First-principles data

Formula  Symmetry  Case  Functional  Work function φ [eV]  experiment
tetragonal Zr2MoMnGe2(001) surface  P-4m2  -  r²SCAN  3.15  -
tetragonal TaGa2Al(101) surface  I4/mmm  -  r²SCAN  4.27  -
RuPt2  P-3m1  (0001) surface  r²SCAN  5.31  -
RhPb  P6/mmm  (10-12) surface  r2SCAN+rVV10  4.36  -
orthorhombic Y3Ni2RhAs3(001) surface  Cmcm  without spin polarization  r²SCAN  3.16  -
Zr5PdGe2  Cmcm  (130) surface  r²SCAN  3.86  -
tetragonal NiPd3Be4(103) surface  P4/mmm  without spin polarization  r²SCAN  4.89  -
AlB2-type NbB2  P6/mmm  (10-11) surface  r²SCAN  4.36  NbB2 (P6/mmm): work function 3.65 eV (probably effective work function, type uncertain, thermionic emission)
Y6C5  C2/m  (001) surface  r2SCAN+rVV10  3.57  -
tetragonal AcNi2As2(001) surface  I4/mmm  without spin polarization  r²SCAN  2.13  -
CoAl3  C2/m  (010) surface, no spin  r²SCAN  4.60  -
rhombohedral Nb3C2O2(0001) surface  R-3m  -  r²SCAN  5.37  -
hexagonal Re3B4(10-11) surface  P63/mmc  -  PBEsol  4.99  -
tetragonal Ti4N5H(100) surface  I4  -  r²SCAN  3.49  -
trigonal Cs2Sc3O2N2(0001) surface  P-3m1  -  r2SCAN+rVV10  2.08  -
Zr6GeSi  P-4  (310) surface  r²SCAN  3.57  -
TiTa3Si2  Cmmm  (221) surface  r²SCAN  3.88  -
ThRu2Ga2  Fddd  (133) surface  r²SCAN  4.10  -
tetragonal UCoGa5(112) surface  P4/mmm  -  r²SCAN  4.03  -
trigonal Cs2Ag(01-12) surface  P-3m1  -  r2SCAN+rVV10  1.88  -
orthorhombic YGaSn2(151) surface  Cmcm  -  r²SCAN  4.13  -
tetragonal TaNbReIn(001) surface  P4/nmm  -  r²SCAN  3.81  -
tetragonal RePt4(301) surface  I4/m  -  r²SCAN  5.08  -
HfAl2  Cmmm  (310) surface  r²SCAN  4.13  -
monoclinic Sc5Te4Se4(001) surface  C2/m  -  r2SCAN+rVV10  5.92  -
orthorhombic HfZnSi(210) surface  Pnma  -  r²SCAN  4.28  -
tetragonal YTiSi(001) surface  P4/nmm  -  PBEsol  2.95  -
Ti5C4N  I4/m  (001) surface  r²SCAN  3.97  -
EuAg3MgIr3(SO4)8  C2/m  (100) surface  r²SCAN  6.20  -
NiAl3  C2/m  (110) surface, no spin  r²SCAN  4.35  -
trigonal NiAlSi(11-20) surface  P3m1  without spin polarization  r²SCAN  4.80  -
tetragonal RuInGa2(112) surface  P42/mnm  -  r2SCAN+rVV10  4.23  -